Simulation summary

orthorhombic zinc silicon nitride, uniaxial strain ε = +1.5% along [100] / DFT-PBE / computed smallest direct gap 3.491 eV
InAl2P2As (P3m1) / TPSS / hole mass (harmonic mean over directions) 0.272 m_e